Q: What does r2SCAN give for Pd₃LaS₄ in Pm3̄n, No. 223?
A: The density is 6.28 g/cm³, the energy above competing phases is -40 meV/atom, the cohesive energy is 4.63 eV/atom and the states at Fermi level is 0.44 per eV per atom.

Q: What does r2SCAN give for NaTlO in C2/m?
A: The density is 7.13 g/cm³ and the cohesive energy is 3.08 eV/atom.

Q: What does r2SCAN give for Mn2VAl in Fm-3m?
A: The density is 5.62 g/cm³, the energy above competing phases is -32 meV/atom, the cohesive energy is 4.04 eV/atom and the states at Fermi level is 0.42 per eV per atom.

Q: What does r2SCAN give for Mg₂B₂O₅ in P1̄, No. 2?
A: The density is 2.92 g/cm³, the energy above competing phases is -17 meV/atom and the cohesive energy is 6.18 eV/atom.
When Mg2B2O5 (P-1) is measured, the density is 2.92 g/cm³ (triclinic).

Q: What does r2SCAN give for BeCu₂SiTe₄ in I4̄2m, No. 121?
A: The density is 5.58 g/cm³, the energy above competing phases is 34 meV/atom and the cohesive energy is 3.35 eV/atom.

Task: estimate the r2SCAN result for TiBa₂OF₆ in Cc, No. 9.
Answer: density 4.82 g/cm³ and cohesive energy 5.62 eV/atom

Task: estimate the r²SCAN+rVV10 result for Ge-I.
Answer: density 5.34 g/cm³, energy above competing phases -1 meV/atom and cohesive energy 4.06 eV/atom
Experiment gives Ge (Fd-3m) a density of 5.32 g/cm³ (α) and a cohesive energy of 3.85 eV per atom (experimental).

Task: estimate the r2SCAN result for CaBe2Ge2-type Pd₂SrSb₂.
Answer: density 7.70 g/cm³, energy above competing phases -26 meV/atom, cohesive energy 3.85 eV/atom and states at Fermi level 0.41 per eV per atom

Task: estimate the r²SCAN+U+rVV10 result for V₄Sr₄O₁₁ in C2, No. 5.
Answer: density 5.01 g/cm³ and energy above competing phases 3 meV/atom

Task: estimate the r2SCAN result for D024 ZrPt3 in P63/mmc.
Answer: density 17.25 g/cm³, energy above competing phases -139 meV/atom, cohesive energy 6.78 eV/atom and states at Fermi level 0.11 per eV per atom

Task: estimate the r2SCAN result for YS₂ in P2₁/c, No. 14.
Answer: density 4.19 g/cm³, energy above competing phases 17 meV/atom and cohesive energy 5.33 eV/atom
Measurements on YS2 (phase not stated) find a density of 4.35 g/cm³ (x-ray).

Q: What does r2SCAN give for Bi₄Sc₅Se in I4/mmm, No. 139?
A: The density is 7.32 g/cm³, the energy above competing phases is 43 meV/atom, the cohesive energy is 4.18 eV/atom and the states at Fermi level is 0.29 per eV per atom.

Task: estimate the r2SCAN result for Rb2LiTlF6 in Fm-3m.
Answer: density 5.38 g/cm³, energy above competing phases -1 meV/atom and cohesive energy 3.74 eV/atom

Q: What does r²SCAN+rVV10 give for VTeS in C2/m, No. 12?
A: The density is 5.37 g/cm³, the energy above competing phases is 105 meV/atom, the cohesive energy is 4.31 eV/atom and the states at Fermi level is 0.40 per eV per atom.

Task: estimate the r2SCAN result for double perovskite OsLa₂NaO₆.
Answer: density 7.25 g/cm³, energy above competing phases -38 meV/atom and cohesive energy 6.06 eV/atom

Task: estimate the r2SCAN result for CoZrSc₂ in Pnma, No. 62.
Answer: density 4.94 g/cm³, energy above competing phases 49 meV/atom, cohesive energy 4.74 eV/atom and states at Fermi level 1.02 per eV per atom

Task: estimate the r2SCAN result for Ga₂Co₅Mn in I4/mmm, No. 139.
Answer: density 8.74 g/cm³, energy above competing phases 28 meV/atom, cohesive energy 4.21 eV/atom and states at Fermi level 0.27 per eV per atom

Task: estimate the r2SCAN result for CuO in P42/mmc.
Answer: density 6.14 g/cm³, energy above competing phases 9 meV/atom and cohesive energy 4.13 eV/atom
As measured, CuO (C2/c) has a density of 6.45 g/cm³ (298 K) and a cohesive energy of 744.8 kJ/mol (298 K).

Q: What does r2SCAN give for AgSrF₄ in I4/mcm, No. 140?
A: The density is 4.89 g/cm³, the energy above competing phases is -10 meV/atom and the cohesive energy is 4.15 eV/atom.

Q: What does r²SCAN+rVV10 give for half-Heusler ScPdSb in F-43m?
A: The density is 7.19 g/cm³ and the cohesive energy is 4.96 eV/atom.

Task: estimate the revTPSS result for ordered Zr₀.₅Ti₁.₅C in P3̄m1, No. 164.
Answer: density 5.08 g/cm³ and states at Fermi level 0.67 per eV per atom

Task: estimate the r2SCAN result for Th₂YSi₂ in P4/mbm, No. 127.
Answer: density 8.02 g/cm³, energy above competing phases 8 meV/atom, cohesive energy 5.78 eV/atom and states at Fermi level 0.69 per eV per atom

Q: What does r2SCAN give for Ga₃Fe₂ in P3̄m1, No. 164?
A: The density is 7.24 g/cm³, the energy above competing phases is 8 meV/atom, the cohesive energy is 3.67 eV/atom and the states at Fermi level is 0.30 per eV per atom.

Q: What does r2SCAN give for Al₂Fe₃Si₃ in P1̄, No. 2?
A: The density is 5.31 g/cm³, the energy above competing phases is -14 meV/atom and the cohesive energy is 4.69 eV/atom.

Task: estimate the r2SCAN result for TaTi₄C₄ in I4/m, No. 87.
Answer: density 6.78 g/cm³, energy above competing phases 55 meV/atom, cohesive energy 7.25 eV/atom and states at Fermi level 0.43 per eV per atom

Q: What does r2SCAN give for MnMoAs₂ in Pmn2₁, No. 31?
A: The density is 7.75 g/cm³, the energy above competing phases is 34 meV/atom, the cohesive energy is 3.99 eV/atom and the states at Fermi level is 0.25 per eV per atom.

Q: What does r2SCAN give for cubic antiperovskite Sr₃AsN?
A: The density is 4.44 g/cm³, the energy above competing phases is 28 meV/atom and the cohesive energy is 3.68 eV/atom.

Task: estimate the r²SCAN+rVV10 result for Ca₂SrP₂ in P3̄m1, No. 164.
Answer: density 2.69 g/cm³, energy above competing phases -39 meV/atom and cohesive energy 4.04 eV/atom

Task: estimate the r2SCAN result for Na4MgSi2Se6 in C2.
Answer: density 3.50 g/cm³, energy above competing phases -15 meV/atom and cohesive energy 3.48 eV/atom
In experiments on it, the density is 3.506 g/cm³ (monoclinic, from X-ray cell).

Task: estimate the r2SCAN result for ordered PbSe₀.₂₅S₀.₇₅ in R3̄m, No. 166.
Answer: density 7.62 g/cm³, energy above competing phases 4 meV/atom and cohesive energy 3.50 eV/atom

Task: estimate the r2SCAN result for FeCrP in Pnma, No. 62.
Answer: density 6.71 g/cm³, energy above competing phases -130 meV/atom and cohesive energy 4.36 eV/atom

Task: estimate the r²SCAN+rVV10 result for SrLi₂Br₄ in C2/m, No. 12.
Answer: density 3.36 g/cm³, energy above competing phases 53 meV/atom and cohesive energy 3.57 eV/atom